Calculated properties

PSnSr, thin (100)-oriented layer, about 9 Å thick (on the ordered crystal's own axes), with Bi for the outermost Sn
functional: DFT (PBE)
remark: doubtful
density of states within about 0.2 eV of the Fermi level: 0.370 states/eV per atom

HfN<sub>5</sub>Ti<sub>4</sub> (space group Immm, no. 71), (001) surface plane, 15.1 Å film
functional: DFT (PBE)
density of states within about 0.2 eV of the Fermi level: 0.457 states/eV per atom

CoNiPdSi<sub>6</sub> (space group Imm2, no. 44)
functional: DFT (PBEsol)
density of states within about 0.2 eV of the Fermi level: 0.171 states/eV per atom

TaW (space group Cmmm, no. 65)
functional: DFT (PBEsol)
density of states within about 0.2 eV of the Fermi level: 0.677 states/eV per atom
mean Fermi velocity: 6.961 10⁵ m/s

BrPV (space group P6<sub>3</sub>mc, no. 186)
functional: r2SCAN+rVV10
density of states within about 0.2 eV of the Fermi level: 0.533 states/eV per atom
spin polarisation near the Fermi level: -48.89 %
largest spin moment on one atom: 0.592 μB

CoHfNiSi<sub>2</sub> (space group I-4m2, no. 119)
functional: vdW-DF-cx
density of states within about 0.2 eV of the Fermi level: 0.750 states/eV per atom
largest spin moment on one atom: 0.001 μB

WC-type tungsten mononitride, (11-20) surface plane, 8.5 Å film
functional: DFT-LDA
density of states within about 0.2 eV of the Fermi level: 0.535 states/eV per atom

HfWO4 (space group Cmmm)
functional: WC
density of states within about 0.2 eV of the Fermi level: 0.732 states/eV per atom

orthorhombic chromium arsenide, (100) surface plane, 5.6 Å film
functional: DFT (PBEsol)
remark: doubtful: the cells may differ in a second way, such as a distortion that only some of them made, so their differences needn't come from the stated change
density of states within about 0.2 eV of the Fermi level: 0.888 states/eV per atom
spin polarisation near the Fermi level: 34.17 %
largest spin moment on one atom: 2.738 μB

silver, thin (111)-oriented layer, about 12 Å thick
functional: revPBE
density of states within about 0.2 eV of the Fermi level: 0.275 states/eV per atom

AgCuAl2, (110) film, about 8 Å thick, with Au for the outermost Ag
functional: DFT-LDA
remark: doubtful
density of states within about 0.2 eV of the Fermi level: 0.355 states/eV per atom

HfTi2 (space group C2/m), (100) surface, 9.7 Å film
functional: r2SCAN meta-GGA
density of states within about 0.2 eV of the Fermi level: 1.319 states/eV per atom